Calculated properties

- amorphous SiO$_2$ with 4.1 OH/nm², band of the symmetric C-H stretch of CH3 bonded to C (2 modes per cell) at the reacting site before the step O-H* + (O)2Hf(NEtMe)2* → (O)3Hf(NEtMe)* + HNEtMe (earlier: Hf(NEtMe)4 binds at O-H and loses NEtMe as HNEtMe, then the grafted group loses NEtMe as HNEtMe to another O-H), 1.5 nm² cell: r2SCAN+rVV10 (remark: such values missed their lab check in r2SCAN+rVV10; one small patch, and a learned potential made the glass) mean harmonic wavenumber weighted by IR intensity 3001 1/cm, anharmonic wavenumber ν̃_anh (Morse approximation) 2873 1/cm, vibrational wavenumber in the harmonic approximation with hydrogen exchanged for deuterium 2161 1/cm